DFT results

When AlN:Pb (P63mc, [Pb] = 1.3×10²¹ cm⁻³, 2.78% of Al sites) (periodic array of neutral dopants, at the undoped r2SCAN lattice, no spin-orbit coupling) is calculated with TASK on r2SCAN geometries (remark: not checked against measurements), the calculated mean energy of the minority-spin Pb s level in the gap (above the valence band edge) is 3.66 eV, the calculated bottom of the minority-spin Pb s level in the gap (above the valence band edge) is 3.49 eV, the calculated top of the minority-spin Pb s level in the gap (above the valence band edge) is 3.75 eV, the filling of the minority-spin Pb s level in the gap is 0.0 % and the share on Pb of the minority-spin Pb s level in the gap is 36 %.